Computed values

SiGe9 [I-4m2] was studied in r2SCAN, where its electron effective mass equals 0.13 electron masses.
MgZn3STe3 [Amm2] was studied in r2SCAN, where its electron effective mass equals 0.15 electron masses.